r2SCAN+rVV10 run on amorphous Si40C44H60 (SiC:H, [H] = 42 at.%), reaction Si-H + HCl → Si-Cl + H2 of one molecule with one Si-H bond, at one 1.49 Å bond picked for a low transition state and for a low product, with the attacked Si bonded to 1 H and 3 C, and the leaving H to 1 Si, before the molecule comes (remark: the glass is a bond-switching model) finished: Bader charge of the attacked Si = 2.74 e, Bader charge of the leaving H = -0.67 e
r2SCAN+rVV10 run on amorphous carbon-doped silicon oxide (SiCOH) with a methyl/Si molar ratio of one third (represented by Si30C10O55H30), reaction Si-CH3 + H2O → Si-OH + CH4 of one molecule with one Si-CH3 bond, at one 1.83 Å bond picked for a low transition state, with the attacked Si bonded to 3 O and 1 C, and the leaving C to 3 H and 1 Si at angles of 109°, 111° and 113° to the bond, before the molecule comes (remark: the glass is a bond-switching model) finished: Bader charge of the attacked Si = 3.15 e, Bader charge of the leaving C = -0.81 e
r2SCAN+rVV10 run on a-SiCN:H with 39 at.% H (modeled as Si36N22C28H54), reaction Si-N + H2O → Si-OH + H-N of one molecule with one Si-N bond, at one 1.72 Å bond picked as typical, with the attacked Si bonded to 3 N and 1 C, and the leaving N to 1 H and 2 Si at angles of 118° and 128° to the bond, with the molecule beside it, before it reacts (remark: the glass is a bond-switching model) finished: Bader charge of the attacked Si = 3.05 e, Bader charge of the leaving N = -1.97 e, Bader charge of the molecule's O = -1.26 e, Bader charge of the transferred H = 0.62 e
r2SCAN+rVV10 run on a-SiN:H with 20 at.% H (Si44N62H26 model), reaction Si-H + H2S → Si-SH + H2 of one molecule with one Si-H bond, at one 1.48 Å bond picked as typical, with the attacked Si bonded to 1 H and 3 N, and the leaving H to 1 Si, in the product (remark: the glass is a bond-switching model) finished: Bader charge of the attacked Si = 2.99 e, Bader charge of the molecule's S = -0.69 e
r2SCAN+rVV10 run on amorphous SiBCN (hydrogen content 8 at.%, cell composition Si28B24N54C8H10), reaction Si-N + H2 → Si-H + H-N of one molecule with one Si-N bond, at one 1.9 Å bond picked for a low product, with the attacked Si bonded to 3 N and 1 C, and the leaving N to 1 B and 2 Si at angles of 103° and 154° to the bond, with the molecule beside it, before it reacts (remark: the glass is a bond-switching model; other bonds change too) finished: Bader charge of the attacked Si = 2.80 e, Bader charge of the leaving N = -2.25 e, Bader charge of the molecule's attacking H = -0.07 e, Bader charge of the transferred H = 0.01 e
r2SCAN+rVV10 run on hybrid organosilica glass (SiCOH) with CH2 substituted for one in four bridging oxygens (simulation cell Si32C16O48H32), reaction Si-C + NH3 → Si-NH2 + H-C of one molecule with one Si-C bond, at one 1.84 Å bond picked for a low product, with the attacked Si bonded to 3 O and 1 C, and the leaving C to 2 H and 2 Si at angles of 106°, 111° and 117° to the bond, at the transition state (remark: the glass is a bond-switching model) finished: Bader charge of the attacked Si = 3.18 e, Bader charge of the leaving C = -1.20 e, Bader charge of the molecule's N = -1.51 e, Bader charge of the transferred H = 0.51 e
r2SCAN+rVV10 run on amorphous Si2N2O, reaction Si-O + HF → Si-F + H-O of one molecule with one Si-O bond, at one 1.63 Å bond picked for a low transition state, with the attacked Si bonded to 3 O and 1 N, and the leaving O to 2 Si at an angle of 122° to the bond, before the molecule comes (remark: a learned potential made the glass) finished: Bader charge of the attacked Si = 3.19 e, Bader charge of the leaving O = -1.63 e
r2SCAN+rVV10 run on amorphous phase of MgSiO3, reaction Si-O + NH3 → Si-NH2 + H-O of one molecule with one Si-O bond, at one 1.56 Å bond picked for a low transition state and for a low product, with the attacked Si bonded to 4 O, and the leaving O to 1 Si and 1 Mg at an angle of 135° to the bond, before the molecule comes (remark: a learned potential made the glass) finished: Bader charge of the attacked Si = 3.21 e, Bader charge of the leaving O = -1.60 e
r2SCAN+rVV10 run on Si27C18O45H54 model of porous organosilicate glass (SiCOH) with two methyls for every three silicon atoms, reaction Si-CH3 + H2O → Si-OH + CH4 of one molecule with one Si-CH3 bond, at the top of the barrier for cleaving one typical 1.84 Å bond between the attacked Si center with 3 O and 1 C ligands and a leaving C connected to 3 H and 1 Si at 110, 111 and 111 degrees to that bond (remark: the glass is a bond-switching model) finished: Bader charge of the attacked Si = 3.20 e, Bader charge of the leaving C = -0.63 e, Bader charge of the molecule's O = -1.35 e, Bader charge of the transferred H = 0.44 e
r2SCAN+rVV10 run on amorphous SiOCN with 11% H (modelled as Si40O40N18C10H14), reaction Si-C + H2 → Si-H + H-C of one molecule with one Si-C bond, at one 1.98 Å bond picked for a low product, with the attacked Si bonded to 3 O and 1 C, and the leaving C to 2 H and 2 Si at angles of 101°, 102° and 140° to the bond, in the product (remark: the glass is a bond-switching model) finished: Bader charge of the attacked Si = 3.11 e, Bader charge of the leaving C = -0.73 e, Bader charge of the molecule's attacking H = -0.65 e, Bader charge of the transferred H = 0.04 e
r2SCAN+rVV10 run on amorphous SiO2 network averaging 1/6 OH group per Si atom (model stoichiometry Si36O75H6), reaction Si-O + H2O → Si-OH + H-O of one molecule with one Si-O bond, transition state for attack on a representative 1.62 Å Si–O bond, attacked Si coordinated by 4 O, leaving O by 2 Si at 131° to that bond (remark: the glass is a bond-switching model) finished: Bader charge of the attacked Si = 3.26 e, Bader charge of the leaving O = -1.53 e, Bader charge of the molecule's O = -1.43 e, Bader charge of the transferred H = 0.66 e
r2SCAN+rVV10 run on 7 at.% F-doped silica glass (SiOF) modeled as Si36F8O68, reaction Si-F + HCl → Si-Cl + HF of one molecule with one Si-F bond, at one 1.58 Å bond picked for a low product, with the attacked Si bonded to 1 F and 3 O, and the leaving F to 1 Si, before the molecule comes (remark: the glass is a bond-switching model) finished: Bader charge of the attacked Si = 3.28 e, Bader charge of the leaving F = -0.84 e